Calculated properties

HSE gives Mo on In's site next to interstitial F in bixbyite In2O3 [Ia-3] (charge 0, spin 1, on the In site with 6 O at a mean 2.19 Å, about C1 symmetry) a combined contribution of all fluorine atoms to the net spin magnetisation of 0.03 electrons, a combined contribution of all indium atoms to the net spin magnetisation of 0.06 electrons, a combined contribution of all molybdenum atoms to the net spin magnetisation of 1.65 electrons and a combined contribution of all oxygen atoms to the net spin magnetisation of 0.26 electrons.
PBEsol on HSE06 geometries predicts that F on O's site next to Y on Hf's site in HfZrO4 [Pc] (polar orthorhombic phase, Hf and Zr in alternate (001) planes, charge -1, spin 1/2, on the O site with 1 Hf and 2 Zr at a mean 2.11 Å, about C1 symmetry) (remark: this charge is never the stable one) has a combined contribution of all fluorine atoms to the net spin magnetisation of 0.01 electrons, a combined contribution of all hafnium atoms to the net spin magnetisation of 0.16 electrons, a combined contribution of all oxygen atoms to the net spin magnetisation of 0.31 electrons, a combined contribution of all yttrium atoms to the net spin magnetisation of 0.00 electrons and a combined contribution of all zirconium atoms to the net spin magnetisation of 0.52 electrons.
HSE gives a F_O-N_O pair in bixbyite Y2O3 (charge state +1, total spin 1/2, approximate point group C1) a combined contribution of all fluorine atoms to the net spin magnetisation of 0.00 electrons, a combined contribution of all nitrogen atoms to the net spin magnetisation of 0.86 electrons, a combined contribution of all oxygen atoms to the net spin magnetisation of 0.11 electrons and a combined contribution of all yttrium atoms to the net spin magnetisation of 0.03 electrons.
r²SCAN on HSE06 geometries predicts that a F_N-Zn_Ga pair in wurtzite GaN [P6_3mc, no. 186] (charge state 0, total spin 1/2, approximate point group C1) (remark: this charge is never the stable one) has a combined contribution of all fluorine atoms to the net spin magnetisation of 0.12 electrons, a combined contribution of all gallium atoms to the net spin magnetisation of 0.49 electrons, a combined contribution of all nitrogen atoms to the net spin magnetisation of 0.37 electrons and a combined contribution of all zinc atoms to the net spin magnetisation of 0.02 electrons.